First-principles data

Q: What does hybrid DFT (HSE06) give for the point defect Se_{O} in corundum (aluminum(III) oxide) (charge +1, spin 1/2, about C2 symmetry, nucleus: O with 4 Al at 1.87 to 2.01 Å, 2.68 Å from the atom with the most spin, mean of 2 alike) (remark: this charge is never the stable one)?
A: The p-orbital spin population in the atom's PAW sphere is 0.035 electrons.